Simulation summary

amorphous InGaZnO4 with 6.9 OH per nm², band of the O-H stretch of OH bonded to Ga and Ti (one mode per cell) at the reacting site after the step O-H* + TiCl4 → O-TiCl3* + HCl, 1.2 nm² cell | rev-vdW-DF2 (remark: not checked against measurements; one small patch, and a learned potential made the glass; the product may have lower forms) | IR band intensity per simulation cell (electric field along the surface normal) 19 km/mol
(101) surface of α-cristobalite SiO2 with 4.9 Q³ silanols/nm², band of the O-H stretch of weakly hydrogen-bonded OH bonded to Si (the higher in wavenumber of 2 such; 2 modes per cell) at the reacting site before the step O-H* + SiH3(NiPr2) → O-SiH3* + HNiPr2, cell covering 1.6 square nanometres | DFT-PBEsol (remark: not checked against measurements) | IR band intensity per simulation cell (electric field along the surface normal) 3.4 km/mol
clean (111) surface of aluminum, band of the skeletal bend at CH bonded to two C (mixed with the skeletal bend at CH bonded to Al and two C; the lower in wavenumber of 2 such; one mode per cell) at the reacting site after the step RuCp2 → Ru(C5H5)* + C5H5*, cell covering 1.1 square nanometres | rev-vdW-DF2 (remark: not checked against measurements; the product may have lower forms) | IR band intensity per simulation cell (electric field along the surface normal) 0.1 km/mol
hydroxylated α-Al2O3(0001), with 15.3 bridging OH per nm², band of the bend of OH bonded to two Al (mixed with the Mo-O stretch of O bonded to Al and Mo; the 2nd highest in wavenumber of 4 such; one mode per cell) at the reacting site after the step O-H* + MoCl5 → O-MoCl4* + HCl, 1.4 nm² cell | rev-vdW-DF2 (remark: not checked against measurements; the product may have lower forms) | IR band intensity per simulation cell (electric field along the surface normal) 30 km/mol
Si(111) slab bearing a single chemisorbed OH on every top-layer atom, band of the antisymmetric deformation of CH3 bonded to Si (6 modes per cell) at the reacting site after the step O-H* + SiMe3(NMe2) → O-SiMe3* + HNMe2, cell covering 1.2 square nanometres | rev-vdW-DF2 (remark: not checked against measurements; an idealized termination; the product may have lower forms) | IR band intensity per simulation cell (electric field along the surface normal) 9.7 km/mol
β-Si3N4(0001) with 6.0 NH2 and 6.0 NH per nm², band of the rock of NH2 bonded to Si (mixed with the antisymmetric Si-N stretch of NH bonded to two Si; 3 modes per cell) at the reacting site before the step N-H* + Hf(OMe)4 → N-Hf(OMe)3* + MeOH, 1.5 nm² cell | DFT-PBEsol (remark: not checked against measurements; less sure, as it couples to atoms that were held; rough, from few k-points) | sum of the two in-plane components of the infrared intensity per cell 600 km/mol
clean (110) surface of molybdenum, band of the twist of CH2 bonded to two Mo and O (one mode per cell) at the reacting site after the step OMe* → H2C=O* + H* (earlier: OMe is adsorbed alone), cell covering 1.1 square nanometres | rev-vdW-DF2 (remark: not checked against measurements; the product may have lower forms) | IR band intensity per simulation cell (electric field along the surface normal) 0.1 km/mol
clean Si0.25Ge0.75(001)-(2×1) surface, band of the Si-H stretch of SiH bonded to two Ge and Si (one mode per cell) at the reacting site after the step BH3(g) → BH2* + H* (at the two atoms of one dimer (bare Si and bare Si)), cell covering 2.5 square nanometres | r²SCAN+rVV10 (remark: not checked against measurements; the product may have lower forms) | IR band intensity per simulation cell (electric field along the surface normal) 8.3 km/mol